Computed values

crystal, symmetry, case, theory, remark, result
Ni in place of one Ta atom 0.6 Å below the N-terminated ε-TaN(10-11) surface, -, -, BEEF-vdW on rescaled rev-vdW-DF2 geometries, the same calculation in rev-vdW-DF2 missed its lab check on pure metals, formation energy of substitutional Ni with respect to elemental solid Ta and ferromagnetic bulk Ni 1.05 eV; ΔE_seg (this site minus the equivalent site at 3.7 Å depth) -2.88 eV
bare (100)-oriented copper surface, -, "surface Cu atom (bonded to 8 Cu, and to O of the adsorbate; 0.1 Å above the adsorbate-free surface's top heavy atom; one of 2 alike) beside intact adsorbed iPrOH, coverage 0.99 per nm²", PBEsol ΔSCF on r2SCAN+rVV10 geometries, -, "binding energy of the Cu 2p3/2 photoemission line (zero at the Fermi level, calibrated using one measured line) 932.40 eV; Cu 2p3/2 binding energy shift relative to the substrate peak -0.42 eV"
"La,Cl-codoped polar orthorhombic Hf₀.₅Zr₀.₅O₂ (Pca2₁) with La on 6.25% of cation sites and Cl on 3.12% of anion sites", -, "stress-free, one quasi-random Hf15Zr15La2O62Cl2 cell", PBEsol, not checked against measurements, a 5.305 Å; b 5.097 Å; c 5.115 Å
"GaN (wurtzite), Zn content 8.33% and Si content 8.33% of cation sites", -, "(0001) film at +2% biaxial strain, one quasi-random Ga40Zn4Si4N48 cell, uniform polarization reversal through the layered hexagonal structure", r2SCAN+rVV10, not checked against measurements, "barrier height for polarization switching 460.0 meV per formula unit; ΔE(reversed − initial), same dopant site occupancy 0.6 meV per formula unit; c-axis spontaneous polarization, half the polarization change on switching 128.2 μC cm⁻²"
Ni₂Al₃, P3̄m1, "interstitial Cl, most stable site, Cl next to 4 Al, host Ni displaced off the lattice sites", r²SCAN, -, energy quantum of the softest of the three localised chlorine vibrations with the host held fixed 15 meV; energy quantum of the second-highest of the three localised chlorine vibrations with the host held fixed 30 meV; highest of the three localised-mode energies of chlorine (frozen host) 39 meV
bare β-Si₃N₄ (0001) surface, -, "surface Si atom (bonded to 3 N, and to O of the adsorbate; 0.3 Å below the adsorbate-free surface's top heavy atom) beside reacted Mo(CO)6 (split into C5MoO5 (on N and Si) and CO (on N and Si)), coverage 0.67 per nm²", r2SCAN on r2SCAN+rVV10 geometries, "the surface is metastable, as it has a lower form; other products may be lower", Bader effective charge of silicon in the ground state 3.06 e; atoms-in-molecules (AIM) charge on Si with the core vacancy present and its charge counted 2.96 e
α-In₂Se₃-type monolayer of Al₂S₂Se (S-Al-S-Al-Se from the bottom), -, "the polar form is the one with its fourfold metal below, in the reversed form with its fourfold metal above, on the polar form's lattice", LDA, not checked against measurements, ΔE_tot w.r.t. the polar polymorph 57.50 meV per 5-atom cell; electric potential of the vacuum above relative to the vacuum below 2.177 V
RuCl4 adsorbed on Ru(0001) precovered with 5.9 CH3 per nm², -, 1.02 nm² cell, RPBE//rev-vdW-DF2, the same calculation in rev-vdW-DF2 missed its lab check on clean surfaces; it may split as it lands, shift in adsorption energy vs. the clean surface (positive if weaker) 2.00 eV
"In-Ga-Zn oxide (amorphous, 4:2:3 metal atomic ratio)", -, "Zn atom (bonded to 3 O; to 4 O without the defect; 2.01 Å from the defect) at an O vacancy (charge 0; the missing O was bonded to 2 In and 1 Zn; nearest metals In at 1.8 Å, Zn at 2.0 Å, In at 2.1 Å, In at 3.5 Å and Ga at 3.5 Å)", r²SCAN, such values missed their lab check; a learned potential made the glass, ⁶⁷Zn quadrupole coupling C_Q (eQV_zz/h) 47.7 MHz; asymmetry parameter η of the electric field gradient tensor 0.43
α-cristobalite SiO₂(101) bearing 4.9 single silanols per nm² plus 2.5 added HF per nm², -, "one impact of a neutral 25 eV Ar atom, incident along the normal, aimed at a point 0.1 Å from the highest Si atom, on a line that passes 0.65 Å from F 0.4 Å above the top and 0.10 Å from Si 1.1 Å below the top, slab at 0 K, at the moment of the greatest force on the projectile", RPBE on r2SCAN geometries, "not checked against measurements; one trajectory, not a mean", potential energy with respect to the substrate at rest and the projectile at infinite separation 8.54 eV
monoclinic HfO₂, -, "complex of a Sn-for-Hf substitution and a Ta-for-Hf substitution, charge 0, spin 1/2, about C1 symmetry, nucleus: O with 3 Hf at 2.14 to 2.21 Å and 1 Sn at 2.21 Å, 2.21 Å from the atom with the most spin", HSE06, this charge is never the stable one, a_iso(¹⁷O) -84.4 MHz; electron–nuclear dipolar coupling constant T for ¹⁷O (A∥ = A_iso + 2T) -10.6 MHz; quadrupolar coupling constant χ of oxygen-17 -1.44 MHz; η_Q 0.23; net spin within the atom's Voronoi cell 0.077 electrons; s-orbital spin population in the atom's PAW sphere 0.009 electrons
AlN, -, "Ce-for-Al substitution, neutral, 1 unpaired electron", PBEsol, sensitive to a small gap between the defect's levels, on-site force constant of Ce along the softest direction 20.1 eV/Å²; intermediate principal on-site spring constant k_mid of cerium 21.0 eV/Å²; Ce self-force constant along the stiffest principal axis 21.0 eV/Å²
unsupported 6-cation-layer ZrO₂ (001) slab cleaved from the antipolar Pbca phase, -, "indexed on a 10.1 × 5.3 × 5.1 Å cell, with 2 × (O replaced by NH) on each face per 53 Å² cell", r2SCAN+rVV10, not checked against measurements, "cation sublattice layer spacing L1–L2 (L1 at the surface, both faces averaged) 2.488 Å; cation sublattice layer spacing L2–L3 (L1 at the surface, both faces averaged) 2.550 Å; cation sublattice layer spacing L3–L4 (L1 at the surface, both faces averaged) 2.547 Å"
Si (Fd-3m) with N on 0.463% of the Si sites (2.3×10²⁰ cm⁻³), -, "periodic array of neutral dopants, at the undoped r2SCAN lattice, site symmetry 3m, no spin-orbit coupling", TASK on r2SCAN geometries, "not checked against measurements; another form is close in energy, and other methods may prefer it", N contribution to the conduction band minimum 1.2 %; CB edge exchange splitting (minority spin minus majority spin) -0.046 eV
adsorbate-free 4H-SiC(112̄0) surface, -, "C atom (in CH3; bonded to 3 H, and to Si of the surface) of reacted GaMe3 (split into C2H6Ga (on C) and CH3 (on Si)), coverage 0.93 per nm²", r2SCAN on r2SCAN+rVV10 geometries, other products may be lower, Bader effective charge of carbon in the ground state -0.79 e; atoms-in-molecules (AIM) charge on C with the core vacancy present and its charge counted -1.42 e; Bader electrons gained by the adsorbate upon core-hole creation (overestimates the charge transfer) 0.23
aqueous Ta-O scission with HF₂⁻ as the etching species (TaO(OH)₂-OTaO(OH)₂ cluster for Ta₂O₅), -, "6 further explicit waters, etchant at 1 mol/L, a path on which the metal first binds the new group", r2SCAN-D4/SMD//B3LYP-D4, "this method missed its lab check; no saddle was found, so a constrained structure stands in for it; includes the metal's uptake of water; the metal may hold too few waters; forms with a further bridge, which can be much lower, were left out", "ΔG(TS4) vs. separated reactants (Ta–O cleavage, 25 °C) -101.0 kJ mol⁻¹"